Calculated properties

At the AM05 level, Zr5HfCN5 (space group P3m1) (-1.5% uniaxial strain along [1-100]) shows a density of states within about 0.4 eV of the Fermi level of 0.289 states/eV per atom. At the r2SCAN level, TaNbW2As8 (space group Cm) (-3% (100) biaxial strain, out-of-plane dimension fixed) shows a density of states within about 0.4 eV of the Fermi level of 0.287 states/eV per atom, an energy relative to the unstrained cell of 37.72 meV/atom and a mean in-plane stress, positive in tension of -12.35 GPa. According to r2SCAN, Ti3Mo3C2N4 (space group P-3m1) has a density of states within about 0.4 eV of the Fermi level of 0.429 states/eV per atom. According to optB86b-vdW, Ti4PdNi3Si4 (space group Pm) has a density of states within about 0.4 eV of the Fermi level of 0.533 states/eV per atom.